{"formula": "Os", "sg": "P6₃/mmc", "case": "Au solute", "xc": "PBEsol on r²SCAN geometries", "remark": "the same calculation in r2SCAN missed its lab check on differences between solutes", "Q_vac (equilibrium, from the most stable site) [eV]": 6.12}
{"formula": "W", "sg": "Pm-3n", "case": "Ti solute", "xc": "r2SCAN", "remark": "this method missed its lab check on differences between solutes", "Q_vac (equilibrium, from the most stable site) [eV]": 6.85}